First-principles data

SevenNet-l3i5 (machine-learned potential) run on Ru2CoNi2Al3 intermetallic (#160), V(Ru)⁰ (8-fold site), 32-atom host supercell, chemical potentials taken from the elemental phases finished: defect formation energy = 0.64 eV
SevenNet-0 (machine-learned potential) run on ordered Mg0.375Cd0.625Te (#6), V(Mg)⁰ (site 1 of 3), 32-atom host supercell, chemical potentials taken from the elemental phases finished: defect formation energy = 2.32 eV
DFT-LDA run on ordered Cd0.75Zn0.25S (#160), Zn(i)⁰, 32-atom host supercell, chemical potentials taken from the elemental phases (remark: doubtful: it includes the strain energy of another functional's geometry) finished: defect formation energy = 2.19 eV
DFT (PBEsol) run on Hf2GaBi3 intermetallic (#115), V(Bi)⁰ (5-fold site), 24-atom host supercell, chemical potentials taken from the elemental phases finished: defect formation energy = 2.76 eV
rVV10 run on TiClI2 (#40), V(Ti)⁰, 32-atom host supercell, chemical potentials taken from the elemental phases (remark: doubtful) finished: defect formation energy = 1.92 eV
r2SCAN meta-GGA run on Ti3MoRuCo intermetallic (#99), V(Ru)⁰, 24-atom host supercell, chemical potentials taken from the elemental phases finished: defect formation energy = 2.51 eV
SevenNet-0 (machine-learned potential) run on rubidium magnesium antimonide RbMg4Sb3 (#123), V(Mg)⁰, 32-atom host supercell, chemical potentials taken from the elemental phases finished: defect formation energy = 0.87 eV
r²SCAN+SOC run on Y4Cu2ZnGa (R-3m), neutral Ga-on-Y antisite (next to 4 Cu, 1 Ga and 3 Zn), 32-atom cell, from the pure elements (remark: doubtful: it includes the strain energy of another functional's geometry) finished: defect formation energy = 0.77 eV
r2SCAN meta-GGA run on scandium titanium nitride ScTi5N6 (#12), V(N)⁰ (site 1 of 2), 36-atom host supercell, chemical potentials taken from the elemental phases finished: defect formation energy = 3.18 eV
DFT (PBEsol) run on hafnium nickel silicide Hf2NiSi2 (#127), V(Si)⁰, 30-atom host supercell, chemical potentials taken from the elemental phases finished: defect formation energy = 2.73 eV
optB88-vdW run on Sr8AuP5 (I-4), neutral P vacancy (site 1 of 2), 28-atom cell, from the pure elements (remark: doubtful: it includes the strain energy of another functional's geometry) finished: defect formation energy = 3.40 eV
optB88-vdW run on SrAl2Te4 (Cccm), neutral Te vacancy (site 2 of 2), 28-atom cell, from the pure elements (remark: doubtful: it includes the strain energy of another functional's geometry) finished: defect formation energy = 2.62 eV
r2SCAN meta-GGA run on Mg3GeSi4N8 (#5), V(Si)⁰ (site 2 of 3), 32-atom host supercell, chemical potentials taken from the elemental phases finished: defect formation energy = 4.75 eV
r2SCAN meta-GGA run on In4Ga4P3As5 (#6), V(Ga)⁰ (site 3 of 4), 32-atom host supercell, chemical potentials taken from the elemental phases finished: defect formation energy = 4.05 eV
DFT (PBEsol) run on PdSn2 (Fm-3m), neutral Sn vacancy, 24-atom cell, Pd-rich finished: defect formation energy = 0.53 eV
HSE06 hybrid DFT run on V14MoIr (P4/mmm), neutral V vacancy (site 3 of 5), 32-atom cell, from the pure elements (remark: doubtful: it includes the strain energy of another functional's geometry) finished: defect formation energy = 2.16 eV
DFT (PBEsol) run on Ba4Sr4Ca5 (P-1), neutral Ca-on-Ba antisite, 26-atom cell, from the pure elements finished: defect formation energy = -0.02 eV
r²SCAN+D3(BJ)-ATM run on SnBiSbTe4, Te(Sb)⁰ in a sheet, 28-atom host supercell, chemical potentials taken from the elemental phases (remark: doubtful: it includes the strain energy of another functional's geometry) finished: defect formation energy = 1.12 eV
optB88-vdW run on Sc6PtSe2 (P-62m), neutral Sc vacancy (11-fold site), 27-atom cell, from the pure elements (remark: doubtful: it includes the strain energy of another functional's geometry) finished: defect formation energy = 0.98 eV
DFT (PBEsol) run on copper iron iodide CuFeI4 (#5), V(I)⁰ (site 2 of 2), 36-atom host supercell, chemical potentials taken from the elemental phases finished: defect formation energy = 1.57 eV
r2SCAN meta-GGA run on Ti6PdBi intermetallic (#200), V(Bi)⁰, 32-atom host supercell, chemical potentials taken from the elemental phases finished: defect formation energy = 3.57 eV
r2SCAN meta-GGA run on lanthanum rhodium phosphide La3Rh9P2 (#164), V(P)⁰, 28-atom host supercell, chemical potentials taken from the elemental phases finished: defect formation energy = 3.90 eV
DFT-LDA run on ScPt7 intermetallic (#225), V(Pt)⁰ (next to 12 Pt), Sc-rich case, periodic cell with 32 atoms (remark: doubtful: it includes the strain energy of another functional's geometry) finished: defect formation energy = 2.08 eV
SevenNet-0 (machine-learned potential) run on Cu2SiSe4 (#121), V(Cu)⁰, 35-atom host supercell, chemical potentials taken from the elemental phases finished: defect formation energy = 1.18 eV
MACE-MPA-0 (machine-learned potential) run on Sc8Bi3AsTe4 (#166), Bi(Te)⁰ (site 1 of 2), 32-atom host supercell, chemical potentials taken from the elemental phases finished: defect formation energy = 1.02 eV
HSE06 hybrid DFT run on TaCo4Ag intermetallic (#216), O(i)⁰, 24-atom host supercell, chemical potentials taken from the elemental phases (remark: doubtful: it includes the strain energy of another functional's geometry) finished: defect formation energy = -1.05 eV
DFT (PBEsol) run on SiAs, As(Si)⁰ (site 2 of 3) in a sheet, As-rich case, periodic cell with 36 atoms finished: defect formation energy = 1.10 eV
DFT-LDA run on Au3Ag intermetallic (#25), Au(Ag)⁰, Ag-rich case, periodic cell with 32 atoms (remark: doubtful: it includes the strain energy of another functional's geometry) finished: defect formation energy = 0.10 eV
r2SCAN meta-GGA run on LaNi6Cu6 intermetallic (#12), V(Cu)⁰ (site 2 of 3), 26-atom host supercell, chemical potentials taken from the elemental phases finished: defect formation energy = 1.16 eV
PET-OMat-S (machine-learned potential) run on hafnium titanium nickel silicide HfTi3Ni3Si5 (#6), Si(Ti)⁰ (next to 3 Ni, 7 Si and 2 Ti), 24-atom host supercell, chemical potentials taken from the elemental phases (remark: doubtful: a label or description may not fit the structure that was computed) finished: defect formation energy = 0.42 eV
HSE06 hybrid DFT run on Hg2AsCl2 (#12), V(Hg)⁰ (next to 1 As and 1 Cl), 40-atom host supercell, chemical potentials taken from the elemental phases (remark: doubtful: it includes the strain energy of another functional's geometry) finished: defect formation energy = 3.63 eV
PET-MAD-S 1.6 (machine-learned potential) run on Zr2RuGe2 (P4/mbm), neutral Ru interstitial, 30-atom cell, from the pure elements finished: defect formation energy = 0.55 eV